formula & symmetry & method & average DOS within approximately ±0.2 eV of the Fermi level [states/eV per atom] & degree of spin polarisation around E$_F$ [%] & maximum atom-resolved spin moment [μ_B] \\
\hline
InFeO$_3$ & No. 221 & DFT-PBEsol & 0.440 & -51.25 & 2.343 \\